Computed values

When the reaction O-H* + SiH3Cl → O-SiH3* + HCl on amorphous HfO2 with 6.7 OH per nm² (1.19 nm² cell) is calculated with rev-vdW-DF2//r²SCAN+rVV10 (remark: not checked against measurements; one patch of a glass that a learned potential made; other bonds change too), the reaction energy (from the separated reactants to the adsorbed products) is -0.40 eV, the reaction energy (from the separated reactants to the separated products) is -0.08 eV and the desorption energy of the gaseous product is 0.33 eV.